{"formula": "Co₃CuAl₂", "sg": "P4mm", "case": "(110) facet, thickness t = 3.9 Å", "xc": "HISS", "remark": "doubtful", "spin polarisation near the Fermi level [%]": 54.44}
{"formula": "Rb₂CaThSe₄", "sg": "P2/m", "case": "cerium incorporated on the thorium sublattice, site fraction 1/4", "xc": "HSE06", "substitutional energy [eV]": 0.5}
{"formula": "ordered CdSe₀.₂₅S₀.₇₅", "sg": "Amm2", "xc": "Stillinger-Weber (force field)", "modulus of rigidity (Hill average) [GPa]": 38.65, "E_VRH [GPa]": 95.21, "Poisson's ratio νH in the Hill approximation": 0.232, "vL (polycrystal) [km s⁻¹]": 4.667, "transverse elastic wave velocity in the polycrystal [km s⁻¹]": 2.758, "Debye temperature from elastic constants [K]": 309.0}
{"formula": "YRu₂GeSi", "sg": "I4mm", "case": "(100) facet, thickness t = 6.2 Å", "xc": "PBEsol", "surface energy [J m-2]": 2.3}